DFT results

rev-vdW-DF2 gives an adlayer of atomic I on Al-terminated Al3Ta(110) (1.4 nm² cell) (remark: not checked against measurements; at best metastable in rev-vdW-DF2; may be far too high, as forms that rebuild the surface were set aside) an average formation energy per adsorbate at a coverage of 7.9 nm⁻², relative to gas-phase I2 of -1.19 eV.
DD-r2SCAN gives a vacancy of La in hexagonal La2O3 [P-3m1] (net spin 0 μB at charge -1 and 1 μB at charge -2, in a metastable form at charge -2) (remark: a lower electronic state was found; one charge is never the lowest (negative U); the carrier changes its orbital on the way; one vibration describes it poorly; the host also self-traps holes; such barriers missed their lab check, and real ones can be far lower) a classical activation energy for hole capture at charge -2, from the CC diagram of 0.04 eV and a Marcus activation energy for hole capture by the defect in charge state -2 of 0.04 eV.
HSE06 + Boltzmann transport with a constant mean free path predicts that intermetallic SrCu [P63/mmc, #194] (r2SCAN structure) (remark: the same calculation in r2SCAN missed its lab check; without dispersion, so weakly bound layers or chains may lie too far apart) has a Hall carrier concentration nH at 295 K (from the magnitude of the mean RH) of 3.47 ×10²² cm⁻³ and a μ_Hall/ℓ (T = 295 K, MFP ℓ in nm) of 0.910 cm2/V·s.
HSE06 predicts that a vacancy of Zn in wurtzite ZnO [P63mc] (charge 0, spin 1, about Cs symmetry, nucleus: O with 3 Zn at 1.89 to 1.90 Å, 3.51 Å from the atom with the most spin) has a spin-up minus spin-down p occupation in the atom's PAW sphere of 0.040 electrons.
DD-r2SCAN gives the Ga self-interstitial (Ga_i) in GaN (gallium nitride) (net spin 1 μB at charge +2 and 0 μB at charge +1) (remark: such values missed their lab check) a vertical PL energy, conduction band electron captured by the defect at q = +2 of 0.43 eV, a vertical photoionization energy for electron emission from charge state +1 of 2.41 eV, a vertical emission energy for radiative hole capture at charge state +1 of 1.28 eV and a vertical hole photoionization energy of the defect in charge state +2 of 3.26 eV.
B3LYP-D4/C-PCM with no outer waters gives aqueous C10H13N2O8³⁻ (singlet, protonated at amine N; ligand, in any protonation state: ethylenediaminetetraacetate) a N-H bond distance (most positive H) of 1.038 angstrom and a ZPVE of 646.9 kJ mol⁻¹.
r2SCAN + Boltzmann transport with a constant mean free path predicts that intermetallic Co2Al9 [P21/c, #14] (r2SCAN structure, axes a < b < c) (remark: this method missed its lab check; so anisotropic that a polycrystal's value can lie far from the mean) has a Hall carrier concentration nH at 295 K (from the magnitude of the mean RH) of 2.47 ×10²² cm⁻³ and a μ_Hall/ℓ (T = 295 K, MFP ℓ in nm) of 0.965 cm2/V·s.
r2SCAN ΔSCF predicts that an O atom (bonded to 2 Hf at 2.08 to 2.18 Å and 2 W at 2.18 to 2.22 Å; 1.7 Å into the monoclinic HfO2(010) from the electrode's outer plane) in a stack of monoclinic HfO2(010) between W(110) electrodes (remark: atoms' shifts narrowly missed their lab check; one small model of the interface; the shift's zero is unsure by a few tenths of an eV) has an O 1s binding energy shift relative to the average in monoclinic HfO2(010) at 3 to 5.5 Å from the metal of 0.33 eV.
ωB97X-D3(BJ) gives the homogeneous gas reaction in which RhF6 and AlH(CH3)2 swap ligands to yield RhHF5 and Al(CH3)2F (remark: a species has a lower, rearranged form) a reaction entropy change ΔS at 298 K and a pressure of 1 bar of 44.8 J/(mol K) and a ΔZPE of reaction of 1.6 kJ mol⁻¹.
rev-vdW-DF2 predicts that the band of the antisymmetric Si-Cl stretch of Cl bonded to Si (2 modes per cell) at the reacting site after the step SiCl2(g) + Cl* → SiCl3* (at a surface Si atom) on Cl-covered Si(110) (1.3 nm² cell) (remark: not checked against measurements; the product may have lower forms) has a surface-normal component of the infrared intensity per cell of 0.0 km/mol.
scalar-relativistic r2SCAN predicts that an isolated pair of neutral He and Lu atoms (lowest electronic state found, positive if the Lu end is positive) has a dipole moment with the atoms 0.8 Å apart of 1.54 D, a dipole moment with the atoms 0.9 Å apart of 1.45 D, a dipole moment with the atoms 1 Å apart of 1.16 D, a dipole moment with the atoms 1.1 Å apart of 0.79 D, a dipole moment with the atoms 1.2 Å apart of 0.41 D and a dipole moment with the atoms 1.3 Å apart of 0.05 D.
LDA gives Hf0.5Zr0.5O2:Er (Pca2₁, 6.25% cation-site substitution, 1.56% of O sites vacant for charge balance) ((111) film at 0% biaxial strain, one quasi-random Hf15Zr15Er2O63 cell) (remark: not checked against measurements) a mean static dielectric constant at fixed strain of 22.8, a static dielectric constant normal to the film at fixed strain of 22.5, a mean optical dielectric constant of 5.25, an ε11^S (static, a = long axis) of 19.9, a clamped static relative permittivity along b of 24.4 and a static k value along the polar c axis at fixed strain of 24.1.
r2SCAN+rVV10 predicts that the reaction [C4H4N]* + MoO2Cl2 → Cl* + [C4H4N]MoO2Cl* at a full inhibitor layer of pyrrole (bound by pyrrole → C4H4N* + ½ H2; 4.6 per nm²) on Mo (110), bare (1.54 nm² cell) (remark: not checked against measurements; from a constrained structure, not a true saddle) has an apparent activation energy relative to the separated reactants of -0.01 eV.
r²SCAN gives an In atom (bonded to 5 O; 3.26 Å from the defect) at interstitial H (charge -1; as H on metal; nearest metals In at 1.7 Å, Zn at 1.9 Å, Ga at 2.3 Å, Ga at 2.9 Å and In at 3.3 Å) in amorphous multicomponent oxide with In, Ga and Zn cations in a mole ratio of 1:3:2 (remark: not checked against measurements; a learned potential made the glass; usually not the lowest form at this charge; without the cell's charged background, about 0.2 eV higher per unit of positive charge; with the core hole its sign may differ) an In 1s binding energy shift in the initial-state approximation, relative to the In mean in the pristine film of 0.11 eV and an In 1s binding energy shift without final-state effects, relative to the same atom in the absence of the defect of -0.04 eV.
r2SCAN+rVV10 predicts that one NO molecule in methyl-terminated OSG (SiCOH) with Me/Si ≈ 0.67 (Si27C18O45H54 cell) (at one cell's lowest site, centred 2.6 Å from the nearest atom of the undisturbed glass, closest contact O to H 2.54 Å, at rest) (remark: the glass is a bond-switching model; the search can miss sites where the gas takes an electron or reacts) has a harmonic vibrational frequency of the guest's highest mode with the glass atoms frozen of 1980 cm-1, a 2nd highest harmonic vibrational wavenumber of the guest in the rigid glass of 130 cm-1, a 3rd highest guest harmonic frequency in the frozen-host approximation of 110 cm-1, a 4th largest harmonic wavenumber of the guest species with the host immobilized of 90 cm-1, a 5th largest harmonic wavenumber of the guest species with the host immobilized of 70 cm-1 and a 6th largest harmonic wavenumber of the guest species with the host immobilized of 60 cm-1.
RPBE gives Pd on Ag's site next to a vacancy of Ag in Ag [Fm-3m] (in the lowest form on its migration path) (remark: a rival form or path lies close; the same calculation in PBEsol missed its lab check) a minimum principal component of the elastic dipole tensor (positive = expansive) of -3.8 eV, an intermediate principal elastic dipole component (sign convention: positive = expansive) of -3.7 eV and an elastic dipole tensor, max. principal value (> 0 for expansion) of -3.7 eV.
HSE06 on r2SCAN geometries gives an In atom (neighbours O at 2.05, 2.14, 2.14, 2.15, 2.44 and 2.54 Å; nearest metal Ga at 2.94 Å; 4.66 Å from the defect) at an O vacancy (charge +1; the missing O was bonded to 3 Ga; nearest metals Ga at 1.8 Å, Ga at 2.2 Å, Ga at 2.2 Å, Ga at 2.7 Å and Ga at 3.4 Å) in amorphous In-Ga oxide (In:Ga = 1:5) (remark: not checked against measurements; a learned potential made the glass; this method's Ga and In couplings were 30 to 70% too small in two measured radicals; the isotropic part lacks core polarization; this form is never the stable one in HSE06) a ¹¹⁵In isotropic hyperfine coupling constant of 125 MHz, a smallest-magnitude eigenvalue of the In-115 hyperfine matrix of 120 MHz, a principal value of A(¹¹⁵In) with the second-largest magnitude of 121 MHz and a ¹¹⁵In hyperfine interaction along the principal axis of strongest coupling of 134 MHz.
LAK on r2SCAN geometries gives an O atom (bonded to 1 Ga and 3 Zn; 3.55 Å from the defect) at interstitial H (charge -1; as a hydroxyl; nearest metals Zn at 2.4 Å, Ga at 2.4 Å, Zn at 2.6 Å, Ga at 2.9 Å and Zn at 3.2 Å) in amorphous In-Ga-Zn oxide (In:Ga:Zn = 1:3:6) (remark: such values missed their lab check; a learned potential made the glass; it may ionize in a larger cell; metals trap two of the electrons, and in HSE06 such forms are almost never as stable as charge +1) a ¹⁷O C_Q of -2.95 MHz.
LDA gives rutile TiO2 with 2 Ti replaced by Al and 1 oxygen vacancy in a supercell of 16 formula units (lowest arrangement found, (110) film at -2% biaxial strain, space group Fmm2, the ideal rutile cell's axes a ≤ b) (remark: not checked against measurements; the rutile cell can't hold a distortion that may lower it; for one orientation of the dopants; the cell is polar, so this may be a frozen ferroelectric's response; undoped rutile TiO2 comes out much too soft; includes local shifts around the defects) a polarization estimated from nominal ionic charges of 2.0 μC cm⁻².
LAK on r2SCAN geometries predicts that a Ga atom (bonded to 4 O; 3.77 Å from the defect) at interstitial H (charge -1; as a hydroxyl; nearest metals Zn at 2.5 Å, Zn at 2.6 Å, In at 2.6 Å, In at 2.8 Å and Ga at 2.8 Å) in amorphous multicomponent oxide with In, Ga and Zn cations in a mole ratio of 2:1:1 (remark: such values missed their lab check; a learned potential made the glass; metals trap two of the electrons, and in HSE06 such forms are almost never as stable as charge +1; includes a lasting rearrangement of the glass) has a gallium-71 quadrupolar coupling C_Q of 11.5 MHz.
r2SCAN+rVV10 gives monoclinic (P21/c) ZrO2 with In on 6.25% of the cation sites and compensating vacancies on 1.56% of the O sites (clamped to the polar phase's (001) plane at 0% biaxial strain, in its own lowest orientation, one quasi-random Zr30In2O63 cell) (remark: not checked against measurements) a minimum pseudocubic lattice parameter of 5.069 angstrom, an intermediate edge length of the pseudocubic cell of 5.269 angstrom and a largest of the three pseudocubic cell lengths of 5.290 angstrom.
r2SCAN+rVV10 on rescaled r2SCAN geometries gives interstitial P (P_i) in Ru [P63/mmc, #194] (under 1 bar each of PH3 and H2, if no compound forms) (remark: not checked against measurements; the small cell strains the interstitial, raising its energy) a base-10 logarithm of the solid solubility of phosphorus at 100 °C in atoms per matrix atom of -43.8, a base-10 logarithm of the solid solubility of phosphorus at 400 °C in atoms per matrix atom of -24.2 and a base-10 logarithm of the solid solubility of phosphorus at 800 °C in atoms per matrix atom of -14.9.
r2SCAN+rVV10 gives single Au atom on freestanding 1T-PtSe2 monolayer with two Se vacancies at nearest sites on opposite faces (where it lands) (remark: this method missed its lab check) a d⊥ from the sheet mid-plane of 1.48 angstrom.
rev-vdW-DF2 predicts that an ordered monolayer of the phosphonic acid C8H19O3P (R-PO(OH)2 → RPO3H* + ½ H2, R = octyl) on clean TiN(100) (3.2 molecules per nm², 2 per cell) has a number of gauche defects in the chains of 0 per cell, a ⟨N_bonds⟩ (molecule–surface) of 2 per molecule and an average O–Ti bond length (molecule–surface) of 2.09 angstrom.